Computed values

| Compound | Symmetry | Case | Functional | Remark | Result |
|---|---|---|---|---|---|
| Ta2Ag9Ni | P4/mmm | - | SevenNet-0 (machine-learned potential) | doubtful: it relaxed to a cell whose proportions differ from the given one's by over 8% | formation energy from the elements 0.35 eV atom⁻¹ |
| Al3B3N3SbP2 | P31m | +1.5% biaxial strain in the (0001) plane | HSE06 hybrid DFT | - | onset of the high-absorption region (α ≥ 10/μm) 3.290 eV; reflectance at 589 nm 22.98 %; optical constant n at 589 nm 2.841; imaginary refractive index (589 nm) 0.041; optical constant n at 193 nm 2.501; imaginary refractive index (193 nm) 1.631 |
| ScPTe | P4/nmm | - | r2SCAN+SOC | - | average DOS within approximately ±0.2 eV of the Fermi level 0.420 states/eV per atom |
| CsClF2 | P63/mmc | - | r2SCAN meta-GGA | - | elastic tensor component C11 22.75 GPa; elastic tensor component C12 14.48 GPa; elastic tensor component C13 10.47 GPa; elastic tensor component C33 11.06 GPa; elastic tensor component C44 -1.26 GPa |
| Pb4CdS3Se2 | R3m | ε_biax = +1.5% in the (11-20) plane, all other strains zero | AM05 | - | theoretical bandgap energy 0.76 eV |
| PdGeSi | P4/nmm | - | MACE-MPA-0 (machine-learned potential) | - | G_Hill 10.98 GPa; E_Hill 31.54 GPa; elastic tensor component C11 101.2 GPa; elastic tensor component C12 71.24 GPa; elastic tensor component C13 70.71 GPa; elastic tensor component C33 118.7 GPa |
| VMo2Se2Te4 | P3m1 | constrained to the HfMo2Se2Te4 lattice | r2SCAN+rVV10 | - | average DOS within approximately ±0.2 eV of the Fermi level 0.239 states/eV per atom; electron spin polarization in an energy window around E_F 36.42 %; largest on-site spin moment 1.410 μB |
| SrCaIrRh3 | R3m | +3% biaxial strain in the (11-20) plane | optB88-vdW | - | average DOS within approximately ±0.2 eV of the Fermi level 1.128 states/eV per atom |